## GaAm₃O₆ (Cmc2₁, no. 36)
DFT (r2SCAN) results
nearest neighbours (Ga–O): 1.83 Å
nearest neighbours (Am–O): 2.26 Å